Calculated properties

Crystal	Symmetry	Functional	Enthalpy of formation [eV atom⁻¹]
Sr2NF	I4_1/amd, tetragonal	r2SCAN	-2.06
NpIn2LiCl6	C2/m, monoclinic	r²SCAN+rVV10	-1.78
Ta3SiC	Cmcm, orthorhombic	r2SCAN	-0.68
Zn6PdTi5	Immm, orthorhombic	r2SCAN	-0.27
BaSn3As3	R-3	r²SCAN+rVV10	-0.42
Ir4NbY2Ge3	P-4m2, tetragonal	r2SCAN	-0.84
BiMg3Y4	R-3m, rhombohedral	r2SCAN	-0.29
Nb7Mg5La3Ba9O36	Pmm2, orthorhombic	r2SCAN	-3.23
RhCoMgGe	F-43m, cubic	r2SCAN	-0.33
Ca6Au5Ge	Cmmm	r2SCAN	-0.79
Ga4Cu4Pd	I4/mmm, tetragonal	r2SCAN	-0.13
RhMn2N	R-3m, rhombohedral	r2SCAN	-0.46
Rh3Pt	Pm-3m	r2SCAN	-0.02
AgNiSr2N	P4/mmm, tetragonal	r2SCAN	-0.46
GaCu3Ca2Ge4	P-4m2, tetragonal	r2SCAN	-0.39
RuPb3O7	Cmmm, orthorhombic	r2SCAN	-1.10